DFT results

compound & space group & theory & result \\
\hline
Ac2Be2O5 & C2/c & r2SCAN meta-GGA & density ρ 8.30 g/cm3; decomposition energy (negative if stable) -3 meV per atom; E$_{coh}$ 6.53 eV/atom \\
CoGa$_4$ & R$\bar{3}$m & r2SCAN meta-GGA & density ρ 6.78 g/cm3; decomposition energy (negative if stable) 82 meV per atom; E$_{coh}$ 3.28 eV/atom; density of states at the Fermi energy 0.34 per eV per atom \\
LiYbH$_3$ & Pnma & r2SCAN meta-GGA & density ρ 6.10 g/cm3; E$_{coh}$ 2.69 eV/atom \\
FeTi$_6$TaO$_{16}$ & C2/m & r²SCAN+U & density ρ 5.08 g/cm3; decomposition energy (negative if stable) 15 meV per atom \\